Compound  Symmetry  Method  σ_abs/V for a small spherical nanoparticle in water at λ = 400–700 nm [μm²/μm³]  σ_abs/V for a small spherical nanoparticle in water at λ = 700–1350 nm [μm²/μm³]
Ca2Pt4Zn3  Cmce  r2SCAN meta-GGA  19  5.2
MgRh2P  Cmcm  r2SCAN meta-GGA  17  8.9
LaNi3PdGa  P2/m  r2SCAN meta-GGA  18  4.3
Ti2NbSnN  Cmcm  r2SCAN meta-GGA  15  5.1